First-principles data

ZrBa₆O₈ (Fm3̄m)
functional: r2SCAN meta-GGA
position of the strongest infrared absorption band: 143 cm⁻¹
band strength A of the most intense IR absorption: 4600 km/mol
total infrared absorption intensity: 11744 km/mol
maximum polar-mode LO frequency ωLO: 472 cm⁻¹